{"formula": "Mg2Zn3S4O", "sg": "C2", "xc": "r²SCAN", "bulk elastic modulus [GPa]": 80}
{"formula": "ordered Ga0.7Al0.3", "sg": "P-1, No. 2", "case": "neutral Ga-site vacancy (site 1 of 4), in the gallium-rich limit, using a cell of 30 atoms", "xc": "r²SCAN+D4+SOC", "remark": "doubtful: it includes the strain energy of another functional's geometry", "formation energy [eV]": -0.01}
{"formula": "ordered SrAl0.5In0.5Bi2", "sg": "Pmma, No. 51", "xc": "MACE-MPA-0 (machine-learned potential)", "mean atomic volume [Å³ per atom]": 31.1}
{"formula": "Ti2AgAl3", "sg": "P3m1, No. 156", "case": "Ti-site Hf (site 2 of 2), 1 in every 8 substituted", "xc": "HSE12s", "DOS near EF (about ±0.4 eV) [states/eV per atom]": 0.474}